Simulation summary

As measured, LiBiO3 (Pccn) at ambient pressure has an optical gap of 1.8 eV (diffuse reflectance).
Q: What does PBE0@PBE give for rhombohedral LiBiO3 (R-3c) (at 2.5 gigapascals)?
A: The calculated minimum direct energy gap is 2.639 eV.

Experimentally, SiO2 (hexagonal, P3121) has a band gap of 8.9 eV (direct).
Task: estimate the LDA result for low cristobalite (SiO2).
Answer: calculated E_g 5.86 eV

Task: estimate the PBE result for tetragonal CrNbO4 (I41md) (in the VNbO4 lattice).
Answer: net spin moment 0.50 μB/atom

Q: What does PBE give for hexagonal ordered Hf0.5Zr0.5N (P-6m2) (+1.6% biaxial strain in (0001), no Poisson relaxation)?
A: The mean density of states in a window of roughly ±0.2 eV centred on E_F is 0.249 states/eV per atom.

Q: What does r2SCAN+rVV10 give for rhombohedral ordered Si3.5Ge0.5C3 (R3m) (remark: doubtful: it includes the strain energy of another functional's geometry)?
A: The formation energy is -0.14 eV atom⁻¹.

Experimentally, MoSe2 (2H, P63/mmc) has an electronic permittivity of 17.1 (in the basal plane, infrared reflectivity) and a refractive index of 4.83 (at 750 nm, Kramers-Kronig reflectivity).
Q: What does PBE+D3(BJ) give for 3R-MoSe2?
A: The lowest zone-centre optic mode frequency (negative when imaginary) is 168.4 cm^-1, the ε_∞ (isotropic average) is 14.67 and the mean long-wavelength refractive index is 3.830.

Task: estimate the r2SCAN result for trigonal Sr2H3I (P-3m1) (uniaxially strained by +2% along [1-100], zero transverse strain) (remark: doubtful).
Answer: conduction-band effective mass 0.56 m0

Task: estimate the PBE+U result for orthorhombic CaAg2CrF7 (Ima2).
Answer: formation energy -2.70 eV atom⁻¹